Formula	Symmetry	System	Method	d_min(F–Mg), q = +1 [angstrom]	d_min(F–Mg), q = 0 [angstrom]
Mg₃CdTe₄	P-43m	F interstitial (Fᵢ), an ordered alloy	r²SCAN+rVV10	1.91	2.03